When a P-for-S substitution (PS) in AgBiSBr$_2$ (space group Cmcm, orthorhombic) (sublattice concentration 1/6) is calculated with N12 (remark: doubtful: it includes the strain energy of another functional's geometry), the ΔE$_{sub}$ is 1.2 eV. We ran r2SCAN meta-GGA on a Ce-for-Gd substitution (CeGd) (site 2 of 3) in monoclinic Gd$_2$O$_3$ (space group C2/m, monoclinic) (sublattice concentration 1/12) (remark: doubtful: it includes the strain energy of another functional's geometry) and found that its ΔE$_{sub}$ is 0.3 eV. When a Hf-for-La substitution (HfLa) in LaAl$_4$ (space group Immm, orthorhombic) (sublattice concentration 1/5) is calculated with HSE06 hybrid DFT, the ΔE$_{sub}$ is 2.8 eV. When a Bi-for-Pb substitution (BiPb) in scrutinyite (PbO$_2$) (sublattice concentration 1/8) is calculated with PET-OMat-S (machine-learned potential), the ΔE$_{sub}$ is -0.6 eV. We ran WC on a Mg-for-Au substitution (MgAu) in K$_3$Au$_3$As$_2$ (space group R-3m, rhombohedral) (sublattice concentration 1/12) (remark: doubtful: it includes the strain energy of another functional's geometry) and found that its ΔE$_{sub}$ is 0.1 eV. When a N-for-O substitution (NO) (site 2 of 2) in LiC$_2$HO$_2$ (space group P-1, triclinic) (sublattice concentration 1/16) is calculated with SevenNet-l3i5 (machine-learned potential), the ΔE$_{sub}$ is 4.3 eV. When O substituting for B in YbB2 (space group P6/mmm) (1 in 36) is calculated with r2SCAN meta-GGA (remark: doubtful), the ΔE$_{sub}$ is -2.6 eV. We ran PET-OMat-S (machine-learned potential) on Cd substituting for Si in Nb3Si2 (space group P4/mbm) (1 in 12) and found that its ΔE$_{sub}$ is 2.6 eV. When a Ga-for-Cd substitution (GaCd) in ordered Cd$_{0.25}$Hg$_{0.75}$Se (space group I-42m, tetragonal) (sublattice concentration 1/4) is calculated with r²SCAN+SOC (remark: doubtful: it includes the strain energy of another functional's geometry), the ΔE$_{sub}$ is 0.4 eV. We ran BEEF-vdW on Sn substituting for Bi (9-fold site) in Ba7Bi3O2 (space group I4/mmm) (1 in 6) (remark: doubtful: it includes the strain energy of another functional's geometry) and found that its ΔE$_{sub}$ is 0.3 eV. We ran r²SCAN+SOC on a Zn-for-Sn substitution (ZnSn) (site 2 of 3) in La$_4$GaSn$_3$ (space group Pmm2, orthorhombic) (sublattice concentration 1/12) (remark: doubtful: it includes the strain energy of another functional's geometry) and found that its ΔE$_{sub}$ is 1.6 eV. When a Ga-for-In substitution (GaIn) in Ag$_5$In (space group P-62m, hexagonal) (sublattice concentration 1/6) is calculated with PET-OMat-S (machine-learned potential), the ΔE$_{sub}$ is 0.2 eV. We ran HSE06 hybrid DFT on a Mg-for-Hg substitution (MgHg) in cinnabar HgTe (sublattice concentration 1/12) (remark: doubtful: it includes the strain energy of another functional's geometry) and found that its ΔE$_{sub}$ is -1.3 eV. When a Pt-for-Au substitution (PtAu) in NbAu$_2$ (space group Cmcm, orthorhombic) (sublattice concentration 1/24) is calculated with DFT (PBEsol) (remark: doubtful), the ΔE$_{sub}$ is -1.0 eV. When a Si-for-Al substitution (SiAl) in Hf$_2$PdAl$_3$ (space group P6$_3$/mmc, hexagonal) (sublattice concentration 1/18) is calculated with HSE06 hybrid DFT, the ΔE$_{sub}$ is -0.1 eV. When a Ga-for-Al substitution (GaAl) in TiTaAl$_2$ (space group P4/mmm, tetragonal) (sublattice concentration 1/16) is calculated with r²SCAN+SOC, the ΔE$_{sub}$ is 0.0 eV. We ran DFT (PBEsol) on an Al-for-Co substitution (AlCo) (next to 8 Co, 2 Mo and 2 Ti) in TiMoCo$_6$ (space group P4/mmm, tetragonal) (sublattice concentration 1/24) and found that its ΔE$_{sub}$ is -0.4 eV. We ran DFT (PBEsol) on a Sn-for-Ir substitution (SnIr) in A15 Nb$_3$Ir (sublattice concentration 1/8) and found that its ΔE$_{sub}$ is 1.1 eV. We ran MACE-MPA-0 (machine-learned potential) on a Ti-for-W substitution (TiW) in WMn$_4$Ru (space group F-43m, cubic) (sublattice concentration 1/4) and found that its ΔE$_{sub}$ is -0.4 eV. We ran AM05 on an Au-for-Mo substitution (AuMo) in MoP (space group P3m1, trigonal) (sublattice concentration 1/18) (remark: doubtful: it includes the strain energy of another functional's geometry) and found that its ΔE$_{sub}$ is 3.7 eV. When a Zn-for-Cd substitution (ZnCd) in CdB$_2$GeO$_6$ (space group R-3, rhombohedral) (sublattice concentration 1/4) is calculated with MACE-MPA-0 (machine-learned potential), the ΔE$_{sub}$ is 0.0 eV. We ran r2SCAN meta-GGA on an Ag-for-Pd substitution (AgPd) (13-fold site) in Pd$_3$Ge (space group I4/mcm, tetragonal) (sublattice concentration 1/24) and found that its ΔE$_{sub}$ is 0.7 eV. When Zn substituting for Co (site 2 of 3) in La2Co5B4 (space group Fmmm) (1 in 15) is calculated with DFT (PBEsol), the ΔE$_{sub}$ is 1.7 eV. When a Co-for-Ni substitution (CoNi) in TiNiSb (space group F-43m, cubic) (sublattice concentration 1/8) is calculated with TM (remark: doubtful: it includes the strain energy of another functional's geometry), the ΔE$_{sub}$ is -0.4 eV. When a P-for-S substitution (PS) (site 2 of 4) in Mo$_3$SnS$_4$Se$_4$ (space group P3m1, trigonal) (sublattice concentration 1/12) is calculated with rVV10, the ΔE$_{sub}$ is 1.4 eV. We ran r2SCAN meta-GGA on a Bi-for-Mo substitution (BiMo) in MoAl$_5$ (space group R-3c, rhombohedral) (sublattice concentration 1/8) and found that its ΔE$_{sub}$ is 5.5 eV. We ran r2SCAN meta-GGA on an Au-for-Cu substitution (AuCu) (next to 10 Co and 2 Cu) in Co$_3$Cu$_2$ (space group Cm, monoclinic) (sublattice concentration 1/12) and found that its ΔE$_{sub}$ is 0.4 eV. We ran HSE06 hybrid DFT on a Ni-for-Cu substitution (NiCu) in AuCu$_3$ (space group P6$_3$/mmc, hexagonal) (sublattice concentration 1/18) (remark: doubtful) and found that its ΔE$_{sub}$ is 0.3 eV. When a Pt-for-Rh substitution (PtRh) in Ca$_2$Rh (space group Fm-3m, cubic) (sublattice concentration 1/16) is calculated with DFT (PBEsol), the ΔE$_{sub}$ is -1.5 eV. When a vanadium-for-Nb substitution (8-fold site) in Nb$_3$Ru$_4$In (space group R-3m, rhombohedral) (sublattice concentration 1/12) is calculated with r2SCAN meta-GGA, the ΔE$_{sub}$ is -0.3 eV. We ran OFR2 on a Zn-for-Ge substitution (ZnGe) in Sr$_2$Ir$_2$GaGe (space group P4mm, tetragonal) (sublattice concentration 1/4) (remark: doubtful: it includes the strain energy of another functional's geometry) and found that its ΔE$_{sub}$ is 1.0 eV. When Al substituting for Si (site 2 of 2) in Sn3Si3N8 (space group C2) (1 in 6) is calculated with BEEF-vdW (remark: doubtful: it includes the strain energy of another functional's geometry), the ΔE$_{sub}$ is 0.1 eV.